Computed values

| compound | symmetry | theory | r2SCAN high-frequency relative permittivity |
|---|---|---|---|
| Hf3Pb4TeO13 | #160 | r²SCAN | 5.17 |
| CdAg2GeTe4 | #82 | r²SCAN | 11.23 |